DFT results

r2SCAN with HSE06 band edges predicts that antisite W on the Bi sublattice in Aurivillius-phase Bi2W2O9 (space group Pbcn, no. 60) (in the growth regime where the defect forms most readily) (remark: further charges may be stable) has a charge-state +3 formation energy (EF at the VB maximum) of -5.81 eV and a charge-state +2 formation energy (EF at the VB maximum) of -3.13 eV.

r2SCAN with HSE06 band edges predicts that La replacing Ba in monoclinic BaW2TeO9 (space group P21, no. 4) (in the growth regime where the defect forms most readily) (remark: further charges may be stable) has a charge-state +1 formation energy (EF at the VB maximum) of -1.96 eV and a charge-state 0 formation energy (EF at the VB maximum) of 1.73 eV.

r2SCAN with HSE06 band edges predicts that S replacing N in monoclinic tantalum oxynitride (space group C2/m, no. 12) (4i, frac. coords. 0.05 0 0.86, growth conditions minimizing the defect's E_form) (remark: further charges may be stable) has a charge-state +1 formation energy (EF at the VB maximum) of -0.93 eV.

r2SCAN with HSE06 band edges gives Cl replacing O in triclinic CsCa(N3)3·H2O (space group P-1, no. 2) (host decomposition products as atomic reservoirs) a charge-state +1 formation energy (EF at the VB maximum) of 0.41 eV.

r2SCAN with HSE06 band edges gives Ni replacing Zr in monoclinic Sr2Zr3O8 (space group C2/m, no. 12) (4h site at (0, 0.26, 0.5), under the most favorable growth conditions for the defect) (remark: further charges may be stable) a charge-state +3 formation energy (EF at the VB maximum) of -0.78 eV, a charge-state +2 formation energy (EF at the VB maximum) of -0.31 eV, a charge-state +1 formation energy (EF at the VB maximum) of 0.71 eV and a charge-state 0 formation energy (EF at the VB maximum) of 1.59 eV.

r2SCAN with HSE06 band edges predicts that Sn replacing Bi in rhombohedral LuBi3O6 (space group R-3, no. 148) (in the growth regime where the defect forms most readily) has a charge-state +1 formation energy (EF at the VB maximum) of -1.66 eV.

r2SCAN with HSE06 band edges predicts that Nb replacing Zr in wurtsalt ZnZrN2 (host decomposition products as atomic reservoirs) (remark: further charges may be stable) has a charge-state +1 formation energy (EF at the VB maximum) of -1.18 eV, a charge-state 0 formation energy (EF at the VB maximum) of 1.20 eV and a charge-state -1 formation energy (EF at the VB maximum) of 3.89 eV.

r2SCAN with HSE06 band edges gives interstitial F in CaSnF6 (space group Fm-3m) (in the growth that favours it most) a charge-state +1 formation energy (EF at the VB maximum) of 0.77 eV.